| compound | case | theory | result |
|---|---|---|---|
| the gas-phase oxidative addition Rh(C2H4)2(acac) + PH3 → RhH(C2H4)2(acac)(PH2) | acac: acetylacetonate | ωB97X-D3(BJ) | Hirshfeld charge of Rh in the first reactant 0.36 e; second reactant's reacting P–H bond length 1.42 angstrom; MBO of the reacting P–H bond in reactant 2 0.98; phosphorus partial charge in reactant 2 (Hirshfeld scheme) 0.02 e |
| gas-phase oxidative addition RhCp + SiHCl3 → RhH(SiCl3)Cp | - | ωB97X-D3(BJ) | Hirshfeld charge of Rh in the first reactant 0.23 e; second reactant's reacting Si–H bond length 1.47 angstrom; MBO of the reacting Si–H bond in reactant 2 0.94; silicon partial charge in reactant 2 (Hirshfeld scheme) 0.35 e |